| Formula | Space group | Theory | Remark | Energy of formation [eV per atom] |
|---|---|---|---|---|
| Hf2SiGe | Pmn21 | SCAN+rVV10 | - | -0.78 |
| Mg3CdO4 | P4/mmm | LDA | doubtful: it includes the strain energy of another functional's geometry | -2.59 |
| SrZn2Cl4F2 | C2/m | MS0 | doubtful: it includes the strain energy of another functional's geometry | -1.98 |
| CsNa2P | Pmmn, no. 59 | HSE06 | - | -0.32 |
| HfSn2 | Cmcm, no. 63 | MACE-MPA-0 (machine-learned potential) | - | -0.25 |
| HgWN2 | P6_3/mmc, no. 194 | LDA | doubtful: it includes the strain energy of another functional's geometry | -0.47 |
| SrCa3Cl4Br4 | Cm, no. 8 | PBEsol | - | -2.35 |
| In5N2P3 | R3m, no. 160 | LDA | doubtful: it includes the strain energy of another functional's geometry | -0.09 |